Calculated properties

DD-PBE0 on HSE06 geometries predicts that the carbon-carbon pair (C_N–C_N) in wurtzite aluminum nitride (space group P6₃mc) (charge +1, spin 1/2, about Cs symmetry, nucleus: Al with 3 N at 1.86 to 1.91 Å and 1 C at 2.16 Å, 2.16 Å from the atom with the most spin, mean of 2 alike) (remark: this charge is never the stable one; the isotropic part lacks core polarization) has an a_iso(²⁷Al) of 71.9 MHz and a b(²⁷Al) = (A∥ − A_iso)/2 of 9.23 MHz. DD-PBE0 on HSE06 geometries gives the gallium-carbon pair (Ga_Al–C_O) in alpha-alumina (space group R3̄c) (charge -1, spin 1/2, about C1 symmetry, nucleus: Al with 5 O at 1.87 to 2.08 Å and 1 C at 1.97 Å, 1.97 Å from the atom with the most spin) (remark: the isotropic part lacks core polarization) an a_iso(²⁷Al) of 80.0 MHz and a b(²⁷Al) = (A∥ − A_iso)/2 of 8.17 MHz.